scalar-relativistic PBE0 predicts that the isolated neutral Te–Bi diatomic system (lowest-energy state found, classical scattering from the repulsive branch, as a function of c.m. collision energy) (remark: not checked against measurements) has a σMT(E = 100 eV) of 6.24 Å², a σMT(E = 300 eV) of 4.08 Å², a σMT(E = 1000 eV) of 2.37 Å² and a σMT(E = 3000 eV) of 1.32 Å².
r2SCAN meta-GGA predicts that monoclinic (P21/c) HfO2 with Ti on 6.25% of the cation sites (clamped to the polar phase's (001) plane at -1% biaxial strain, in its own lowest orientation, one quasi-random Hf30Ti2O64 cell) (remark: not checked against measurements) has an average clamped static dielectric constant of 18.4, a static relative permittivity perpendicular to the film plane, strain held fixed, long axis along the normal and twofold axis lying in the plane of 15.5, a mean optical dielectric constant of 4.70, a lowest principal static dielectric constant at constant strain of 14.9, an intermediate principal static dielectric constant (strain-clamped) of 19.9 and a greatest principal value of the static relative permittivity tensor at zero strain change of 20.5.
harmonic transition-state theory on optB88-vdW//rev-vdW-DF2 predicts that the reaction CoH* → Co* + H* on Al/Co-terminated CoAl(110) (remark: the same calculation in rev-vdW-DF2 missed its lab check on barriers; the program warned about an electronic state) has a base-10 logarithm of the per-site reverse rate constant in s⁻¹ at 300 °C and unit coverages of 9.7.
r2SCAN on r2SCAN+rVV10 geometries gives the reaction Si-O + H2O → Si-OH + H-O of one molecule with one Si-O bond in a-SiOCN containing 11 at.% H (Si40O40N18C10H14 cell) (at one Si–O–Si linkage of 133°, 1.68 Å breaking bond selected for a low-energy saddle point, target Si bonded to 2 O and 2 C, leaving O to 2 Si) (remark: not checked against measurements; the glass is a bond-switching model) a pre-reaction complex (PRC) formation energy from the free gas molecule and the empty glass host of -0.09 eV.
r2SCAN+rVV10//rev-vdW-DF2 gives the reaction Mo(N(CH3)2)3* → Mo(N(CH3)2)2* + N(CH3)2* on Mo(321) (remark: this method puts whole depositions too far uphill) a ΔE_rxn (species adsorbed separately) of -1.22 eV.
r2SCAN-D4//ωB97X-D3(BJ) gives gaseous RuCl2Br (name: bromodichlororuthenium) an E(sextet) − E(quartet) of 0.32 eV and an electronic energy difference E(doublet) − E(quartet) of 0.57 eV.
ωB97M-V/SMD//B3LYP-D4 gives Sn–O bond cleavage in Sn(CH3)(OH)2-OSn(OH)2CH3 (tin-oxo photoresist cluster model) by HCl in aqueous solution (reactants plus 3 explicit H2O, preformed etchant complex conc. 1 M, incoming group attaches to the metal first) (remark: this method missed its lab check; includes the metal's uptake of water; the metal may hold too few waters; forms with a further bridge, which can be much lower, were left out) a reactant-complex free energy at 25 °C, referenced to the free reactants of -33.7 kJ mol⁻¹, a ΔG‡(TS1) vs. separated reactants (Sn–Cl formation + H transfer, 25 °C) of -1.8 kJ mol⁻¹, a relative Gibbs energy ΔG of the intermediate (bond uncleaved, incoming non-water group bound to the metal, 25 °C, separated reactants as zero) of -69.7 kJ mol⁻¹ and a G_rel of the product complex (25 °C, reference: infinitely separated reactants) of -53.0 kJ mol⁻¹.
RPBE on rescaled PBEsol geometries predicts that the (501) surface of Rh (space group Fm-3m) (unreconstructed, vicinal to (100)) (remark: not checked against measurements) has an E_surf of 2.26 J m-2.
r2SCAN+rVV10 predicts that a short-circuited metal-insulator-metal stack (metal: Al(111), insulator: wurtzite Al0.67Sc0.33N(0001)) (8 cation planes thick, ordered alloy with zigzag chains of the rarer cation, fcc Al strained to fit the film, abrupt single-domain model, with 1/3 O added for each outermost cation at its top interface, polarized toward the top interface) (remark: not checked against measurements; an electrode reconstructed) has a polarization along the film normal for the mid-film geometry at zero electric field, with respect to the layered hexagonal structure of 105.9 μC/cm², an electric displacement field at the center of the film of 105.5 μC/cm² and a perpendicular strain ε⊥ at the centre of the film, measured from bulk with the same in-plane lattice of -0.1 %.
ωB97M-V/SMD//B3LYP-D4 gives aqueous Si-Ge scission with HF2⁻ as the etching species (SiH2(GeH3)-GeH3 cluster for SiGe) (1 M etchant, 3 more waters treated explicitly, associative channel) (remark: this method missed its lab check) a Gibbs free energy of the fourth transition state (2 H transfers) relative to the separated reactants at 25 °C of 73.3 kJ mol⁻¹ and a G_rel of the product complex (25 °C, reference: infinitely separated reactants) of -53.1 kJ mol⁻¹.
optB88-vdW//rev-vdW-DF2 predicts that CH2CNC(a) → CH2C(a) + CN(a) on the nickel (111) surface (remark: not checked against measurements) has a ΔE_rxn (species adsorbed separately) of -0.61 eV.
PBE0-D3(BJ) predicts that the gas-phase reaction SbCl2(NMe2) → SbCl2 + NMe2 (remark: not checked against measurements) has a ΔH_diss(298 K) of the bond of 224.5 kJ mol⁻¹ and a reaction entropy at a temperature of 298 K and a pressure of 1 bar of 179 J/(mol K).